interstitial H near the Si4O5N2/Si(001) interface, d = 0.5 Å from interface 1 into a-Si4O5N2, bonding: 1 Si (q = +1), 1 Si (q = -1)
functional: HSE
remark: one site in one model; one charge is only metastable; includes a wider rearrangement of the stack; a lower state of another sort isn't counted; the H stays a proton, with its electrons on the stack's own atoms; not converged with the cell's size; this method missed its lab check
(0/-1) charge transition level above the a-Si4O5N2 VBM: 2.36 eV
depth of the (0/-1) defect level below the conduction band edge of amorphous Si4O5N2: 3.65 eV